PBE+SOC predicts that SiGe (Amm2) has a calculated band gap of 0.26 eV. In experiments on Si0.5Ge0.5 (alloy, amorphous), the optical gap is 1.45 eV (film, hydrogenated a-Si,Ge:H, about 50 at.% Ge, glow discharge, Tauc plot).
r2SCAN+D3(BJ) gives AsBiSe2Te (R3m, No. 160) an enthalpy of formation of -0.16 eV/atom.
PBE+D3(BJ) gives MgSn3Cd2O6 (P4mm) (at 4.5 GPa) (remark: doubtful: the gap is so narrow that the bands may be inverted) a me* of 1.30 m0.
PBE+D4 predicts that Cd5ZnS3Se3 (P3m1, No. 156) (under biaxial strain of +1% in the (0001) plane) has an energy relative to the unstrained structure of 1.364 meV atom⁻¹ and an average of the two in-plane principal stresses (tension taken as positive) of 0.809 GPa.
PBE+D3 predicts that In2B3P5 (Imm2) has a DOS within ~0.2 eV of EF of 0.024 states/eV per atom.
DFT (PBEsol) gives TiSi2O6 (C2, No. 5) (under biaxial strain of -0.5% in the (100) plane) a static εr of 5.6.
rev-vdW-DF2 predicts that SnMoS4 (P3m1, No. 156) has a volume of 20.4 Å³ per atom.
RPBE predicts that Ni2HfSnO6 (R3) has a calculated band gap of 1.24 eV.
DFT (PBE) predicts that ReMoSSe3 (P3m1, No. 156) has a DOS within ~0.2 eV of EF of 0.569 states/eV per atom and a degree of spin polarisation around EF of 15.30 %.
DFT (PBEsol) gives layered lithium nickel dioxide (under biaxial strain of -1.6% in the (0001) plane) a volume of 8.1 Å³ per atom.
PET-OMat-S (machine-learned potential) predicts that Fe3Pt2Mn (P4/mmm) has a polycrystalline shear modulus in the Voigt-Reuss-Hill approximation of 117.9 GPa, an E_VRH of 302.0 GPa, an elastic constant C11 of 461.4 GPa, an elastic constant C12 of 116.6 GPa, an elastic constant C13 of 152.1 GPa and an elastic constant C33 of 317.7 GPa.
DFT (PBEsol) predicts that CdHgSTe (P3m1, No. 156) (under biaxial strain of +1% in the (0001) plane) has an energy relative to the unstrained structure of 1.247 meV atom⁻¹ and an average of the two in-plane principal stresses (tension taken as positive) of 0.749 GPa.